First-principles data

formula, symmetry, system, theory, remark, result
BaSr3Sb2O, I4mm, -, r2SCAN with spin–orbit coupling, "The undoped crystal's own electrons and holes change the coefficient by 10 μV/K or more up to 10¹⁸ per cm³ at 900 K, and the second set's often at heavier doping and lower temperature too. Those values hang on the gap, and on giving electrons and holes the same relaxation time. r2SCAN usually makes a gap too narrow. HSE06 gives these bands a gap of 1.13 eV", "undoped conductivity σ along lattice vector a divided by scattering time τ at 600 K 0.00063 ×10¹⁸ per Ω m s; undoped conductivity σ along lattice vector a divided by scattering time τ at 900 K 0.022 ×10¹⁸ per Ω m s; σ_c/τ (undoped, 600 K) 7.6e-05 ×10¹⁸ per Ω m s; σ_c/τ (undoped, 900 K) 0.0027 ×10¹⁸ per Ω m s"
Zr3SiC, Cmcm, -, r2SCAN, -, ρ(300 K) 32.0 μΩ-cm
AgIn3As2S2, P-4m2, mobile electrons, r2SCAN with spin–orbit coupling, "The undoped crystal's own electrons and holes change the coefficient by 10 μV/K or more up to 10¹⁸ per cm³ at 600 K and up to 10¹⁹ at 900 K, and the second set's often at heavier doping and lower temperature too. Those values hang on the gap, and on giving electrons and holes the same relaxation time. r2SCAN usually makes a gap too narrow. HSE06 gives these bands a gap of 0.66 eV", maximum S²σ/τ at 300 K 0.74 ×10¹⁰ W/(m K² s); maximum S²σ/τ at 600 K 2.2 ×10¹⁰ W/(m K² s); maximum S²σ/τ at 900 K 4.5 ×10¹⁰ W/(m K² s)
LiGe2N3, Cmc2_1, -, r2SCAN, -, Fröhlich coupling constant α for electrons 0.682; E_b (electron polaron) 62 meV; polaronic electron mass 0.36 m0; α_h 1.86; binding energy of the hole polaron 173 meV; mean LO phonon frequency ω_LO 91 meV